Calculated properties

Crystal	Symmetry	Method	Mixing enthalpy with respect to Pm GaAlP2 and Pm GaInP2 [meV/atom]
In3AlGa4P8	Pm	MACE-MPA-0 (machine-learned potential)	1.194